{"formula": "monoclinic Al₃GaAs₄", "sg": "Cm, No. 8", "case": "B substitutional on Ga (B(Ga)) (site 1 of 2), 1 in 4", "xc": "DFT-HSE06", "theoretical width of the largest electronic gap close to E_F [eV]": 1.796, "theoretical gap between the highest occupied and lowest unoccupied levels [eV]": 1.796, "expt.": "undoped Ga0.25Al0.75As (alloy, F-43m): band gap 2.0 eV (300 K, indirect, Schottky barrier photoresponse)"}
{"formula": "cubic gadolinium(III) oxide", "case": "Zr substitutional on Gd (Zr(Gd)) (site 1 of 2), 1 in 16", "xc": "DFT-HSE06", "theoretical width of the largest electronic gap close to E_F [eV]": 4.875, "theoretical gap between the highest occupied and lowest unoccupied levels [eV]": 0.000, "expt.": "undoped Gd2O3 (bixbyite, Ia-3): band gap 5.3 eV"}
{"formula": "tetragonal Pt₉NbZr₂", "sg": "P4/mmm, No. 123", "case": "neutral interstitial C atom (Cᵢ), 24-atom cell, from the pure elements", "xc": "DFT-PBEsol", "defect formation enthalpy ΔH_f [eV]": 2.43}
{"formula": "triclinic SnGe₃RuP₄", "sg": "P1, No. 1", "xc": "DFT (LDA)", "remark": "doubtful: it includes the strain energy of another functional's geometry", "formation energy [eV atom⁻¹]": -0.18}
{"formula": "orthorhombic Cu₄AgTi₃", "sg": "Pmm2, No. 25", "xc": "DFT-HSE06", "average DOS within approximately ±0.4 eV of the Fermi level [states/eV per atom]": 0.538}
{"formula": "BaCaHf2O6", "sg": "Imm2", "case": "neutral O vacancy (site 3 of 3), 30-atom cell, from the pure elements", "xc": "OFR2", "remark": "doubtful: it includes the strain energy of another functional's geometry", "defect formation enthalpy ΔH_f [eV]": 6.78}
{"formula": "hexagonal CrTaP", "sg": "P6̄2m, No. 189", "xc": "optB88-vdW", "cell volume per atom [A^3/atom]": 13.4}
{"formula": "monoclinic Ga₄AlP₂As₃", "sg": "Cm, No. 8", "xc": "WC", "remark": "doubtful: it includes the strain energy of another functional's geometry", "formation energy [eV atom⁻¹]": -0.37}
{"formula": "cubic palladium phosphide sulfide", "sg": "P2₁3, No. 198", "case": "neutral P interstitial (Pᵢ), 24-atom cell", "xc": "DFT-PBEsol", "average DOS within approximately ±0.4 eV of the Fermi level [states/eV per atom]": 0.434}
{"formula": "rhombohedral InAgPd₂Sc₄", "sg": "R3̄m, No. 166", "case": "neutral interstitial H atom (Hᵢ), 32-atom cell, from the pure elements", "xc": "DFT-HSE06", "remark": "doubtful: it includes the strain energy of another functional's geometry", "defect formation enthalpy ΔH_f [eV]": -0.15}
{"formula": "Zr5NbB4C", "sg": "C2/m", "xc": "DFT-r2SCAN", "avg. distance from C to its 6 NNs [Å]": 2.352, "avg. distance from B to its 6 NNs [Å]": 2.402}
{"formula": "In3GaSe3S", "case": "sheet", "xc": "r2SCAN+rVV10", "remark": "doubtful", "ionization potential (IP) [eV]": 6.34}
{"formula": "Au7GaSn2Sb2", "sg": "I4/mmm", "case": "neutral Sn-on-Au antisite (6-fold site), 24-atom cell", "xc": "r2SCAN+SOC", "average DOS within approximately ±0.4 eV of the Fermi level [states/eV per atom]": 0.413}
{"formula": "Sc2Te", "case": "(100) film, about 8 Å thick, with Al for the outermost Sc", "xc": "vdW-DF3-opt1", "average DOS within approximately ±0.2 eV of the Fermi level [states/eV per atom]": 1.138}
{"formula": "In4P3As", "sg": "P3m1", "case": "(11-20) surface, 4.2 Å film", "xc": "DFT-r2SCAN", "theoretical band gap E_g [eV]": 2.25}
{"formula": "tetragonal MoW₄Ta₃(1 1 0) surface", "sg": "P4/mmm, No. 123", "case": "9.0 Å film", "xc": "DFT-r2SCAN", "remark": "doubtful", "average DOS within approximately ±0.2 eV of the Fermi level [states/eV per atom]": 0.655}